First-principles data

formula, system, method, remark, distance between the manganese solute and its closest aluminum neighbor [Å], distance between the manganese solute and its closest scandium neighbor [Å], Hirshfeld magnetic moment of the manganese solute [Bohr magnetons], V_Vor(Mn solute) [Å3]
Mn on the Al site at the coincidence interface between Al3Sc(111) and Ti-terminated TiN(111), "site of lowest segregation energy, one solute atom per 0.87 nm², near-coincidence match of 1:4 surface cells, in-plane rotation 0°, misfit accommodated by straining TiN -3.4% and -3.4%", DFT-r2SCAN, "an idealized interface, with no sites tried inside the TiN", 2.81, 2.83, 3.82, 16.9